Simulation summary

Au₄InSn₂Sb (#25) was studied in HSE06, where its energy of formation equals -0.1 eV per atom.
Within HSE06, a (100)-oriented surface of BiF₃ (#62) (13.0 Å slab) is found to have an electron affinity of 2.5 eV.
A (100)-oriented surface of Cd₂Zn₃S₄Se (#44) (3.9 Å slab) was studied in r2SCAN, where its electron affinity equals 3.4 eV.
Zn₈N₄HF₃ (#21) was studied in MS1, where its energy of formation equals -0.4 eV per atom.
Within MS-PBEl, a two-dimensional crystal of Ge₂Te₃ is found to have a work function of 5.0 eV.
A neutral Ir-site vacancy in IrGe₄ (#15) (30-atom supercell) was studied in PBEsol, where its density of states within about 0.4 eV of the Fermi level equals 0.381 states/eV per atom.
Within HSE03, a neutral As-site vacancy (site 4 of 5) in ordered InP₀.₃₇₅As₀.₆₂₅ (#156) (48-atom supercell) (remark: doubtful) is found to have a net spin moment of the cell of 0.999 μB.
Within optB86b-vdW, a neutral Si antisite on the Ge site (next to 3 Ge and 1 Si) in ordered Si₀.₅Ge₀.₅ (#44) (supercell size: 32 atoms, chemical potential limit: Si-rich) (remark: doubtful: it includes the strain energy of another functional's geometry) is found to have a defect formation energy of 0.0 eV.
Within PBEsol+DMFT, LaYCo₂ (#38) is found to have a largest lasting moment of a d shell in the paramagnet of 0.293 μB, a largest instantaneous moment of a d shell of 1.479 μB and a mass enhancement of the quasiparticles of 1.421.
Within r2SCAN+D3(BJ), Sc₃As₂ (#62) (remark: doubtful: it includes the strain energy of another functional's geometry) is found to have an energy of formation of -1.4 eV per atom.
Within LDA, Rh substituting for Ni in LaNiO3 (R-3c) (25% Rh) is found to have a density of states within about 0.4 eV of the Fermi level of 0.572 states/eV per atom, a spin polarisation near the Fermi level of -1.90 %, a net spin moment of the cell of 1.234 μB and a largest spin moment on one atom of 0.313 μB.
A neutral Ga vacancy (site 4 of 5) in Ga5Al2Sb7 (R3m) (42-atom cell) was studied in r2SCAN, where its largest spin moment on one atom equals 0.137 μB.
Within r2SCAN+D3(BJ), a neutral Pt-site vacancy (14-fold site) in Sc₅IrPt₄ (#123) (supercell size: 40 atoms, reference: pure elements) is found to have a defect formation energy of 2.6 eV.
A (10-10) film of La3Bi2Se (about 12 Å thick (on the ordered crystal's own axes), with Sb for the outermost Bi) was studied in r2SCAN, where its density of states within about 0.2 eV of the Fermi level equals 0.628 states/eV per atom.
Within PBEsol, a neutral O-site vacancy (site 4 of 4) in GdBiO₃ (#8) (supercell size: 30 atoms, reference: pure elements) is found to have a defect formation energy of 3.9 eV.
A neutral interstitial Li atom in Rb₂MgMnF₆ (#225) (40-atom supercell) was studied in PBEsol+DMFT, where its largest lasting moment of a d shell in the paramagnet equals 4.929 μB and its largest instantaneous moment of a d shell equals 4.936 μB.